Computed values

(110) intermetallic Pd7In3 surface (C2/m), film 7.8 angstroms in thickness / HSE06 hybrid DFT / vacuum work function 4.44 eV
(001) Sc3Se2S surface (Immm), film 17.1 angstroms in thickness / DFT (PBEsol) / vacuum work function 3.25 eV
hafnium aluminum silicide Hf2AlSi2 (Immm), (100) surface plane, film 9.6 angstroms in thickness / HISS / vacuum work function 4.48 eV
(101) intermetallic Ca2Mg3La surface (P4/mmm), film 11.1 angstroms in thickness / DFT-LDA / vacuum work function 3.15 eV
SnSi4C3Ge2 (Imm2), freestanding sheet, number of layers: 1 / DFT-LDA (remark: doubtful) / vacuum work function 4.39 eV
(100) intermetallic SrZnGa2Sn surface (Imm2), film 8.9 angstroms in thickness / PBEsol+D3(BJ) / vacuum work function 3.89 eV
Sr2SnSb2 (P4/mbm), (100) surface, 4.1 Å film / r2SCAN+SOC / vacuum work function 3.73 eV
(001) FeTeO3F surface (P2_1/c), film 12.3 angstroms in thickness / DFT (PBEsol) (remark: not the ground state) / vacuum work function 5.04 eV